{"compound": "thermal ALD of CoSi2 on Si-terminated CoSi2(111) from CoCp(CO)2, then SiHCl3, then H2", "system": "doses: 10 Pa for 2 s then 100 Pa for 10 s then 100 Pa for 10 s, with 5 s purges", "method": "a mean-field microkinetic model on optB88-vdW//rev-vdW-DF2 (worse than guessing on published processes)", "remark": "this model missed its lab check; growth from the precursor alone may be false; the model has no sink for the precursor's carbon, so any that stays limits growth; saturation is unsure, as dense layers rebuild the surface; no growth of CoSi2, with solid C favoured; that may be false, as this functional puts deposition too far uphill", "net per-cycle Co growth at 200 °C [atoms/nm²]": 0.070, "net per-cycle Si growth at 200 °C [atoms/nm²]": 0.070}